Calculated properties

1. Cu2 Ni1 Sb1 in Fm$\bar{3}$m: SevenNet-l3i5 (machine-learned potential) formation enthalpy 0.13 eV/atom
2. Al1 Ga2 O6 Sc1 in P1, +1.5% (100) biaxial strain: DFT-LDA direction-averaged hole mass m$_{h}$ (harmonic mean) 3.372 m0
3. In3B4As7 in Cm, at 2 GPa: r²SCAN+rVV10 volume 21.5 A^3/atom
4. N2 Sc1 Y1 in Cm: PET-OMat-S (machine-learned potential) formation enthalpy -1.82 eV/atom
5. Ge1 Ni1 in Pm$\bar{3}$m: DFT (PBE) mean density of states in a window of roughly ±0.2 eV centred on E$_{F}$ 0.535 states/eV per atom, average v$_{F}$ 6.282 10⁵ m/s
6. Ga1 N3 Sc1 Y1 in Imm2: HSE03 calculated bandgap energy 1.81 eV
7. N2 Nb1 Zr1 in P$\bar{6}$m2: DFT-LDA softest optical mode frequency at q = 0 (negative if unstable) 170.4 cm-1
8. S1 Se3 W2 in P$\bar{6}$m2, -1% strain applied along the [11$\bar{2}$0] axis: GFN1-xTB (tight binding) volume 18.2 A^3/atom
9. O6 Pb1 Sr1 Ti2 in I$\bar{4}$2m, +3% strain applied along the [001] axis: DFT (PBE) a 5.530 Å, lattice constant c 8.158 Å, calculated density 6.476 g cm⁻³, ⟨d$_{NN}$⟩ 2.125 Å, shortest center-to-vertex distance in the Sr coordination polyhedron 2.678 Å, longest Sr bond length in the first coordination shell 2.980 Å
10. Cd1 S2 Se2 Zn3 in P3m1, -3.6% biaxial strain in (0001), no Poisson relaxation: WC electron band mass 0.12 m0
11. Al2 S1 Se1, two-dimensional structure, biaxially strained in plane by +2%: DFT (PBEsol) direction-averaged hole mass m$_{h}$ (harmonic mean) 2.496 m0
12. K2ZrWO6 in P4/mmm: DFT (PBEsol) volume 13.2 A^3/atom
13. Co1 Si1 W1 in P3$_{1}$12: DFT-LDA calculated density 12.12 g cm⁻³, ⟨d$_{NN}$⟩ 2.448 Å, a 4.561 Å, lattice constant c 6.178 Å, mean distance between the silicon site and the 12 closest atoms 2.616 Å
14. Ti1 W1 in Pm$\bar{3}$m, +2.4% strain applied along the [111] axis: EAM (force field) (remark: without LO-TO splitting) top zone-centre optical mode 257 cm-1
15. Ga2 N1 P1 in Cm, -1% strain applied along the [100] axis: DFT (PBEsol) longest P bond length in the first coordination shell 2.390 Å, avg. transverse strain ε$_{T}$ 0.247 %
16. HfZrCl8 in P2, +1.5% biaxial strain in the (001) plane, other dimensions held: PBE+D3(BJ) E(ε) − E(0) 0.778 meV atom⁻¹, direction-averaged in-plane stress σ$_{ip}$ (positive for tension) 0.480 GPa